Calculated properties

Task: estimate the r2SCAN+rVV10 result for adsorption system of SiCl4 on hydroxylated HfO2(-111) (monoclinic phase), 2.3 terminal and 2.3 bridging OH nm^-2 (adsorbed as the whole molecule, 0.76 per square nanometre) (remark: at best metastable, as a reacted form is lower in r2SCAN+rVV10).
Answer: d_min(Cl_ads-Hf_surf) 2.70 Å, d_min(Si_ads-O_surf) 1.70 Å, shortest O-H···Cl hydrogen bond length, from surface H to acceptor Cl 2.22 Å and largest change in silicon-chlorine bond length on adsorption 0.237 Å